Computed values

[HSE06] beta1-Cu₃Al (Fm3̄m), biaxially strained by +2% in the (111) plane: computed band gap = 0.00 eV
[AM05] Heusler YCu₂In (Fm3̄m): computed band gap = 0.00 eV
[DD-r2SCANH] Ga₂Al₃P₃As₂ (Imm2), lattice parameters set to Ga₂Al₃P₃Sb₂ values: computed band gap = 2.26 eV
[WC] Ti₂NbMoSi₄ (Pmm2): computed band gap = 0.00 eV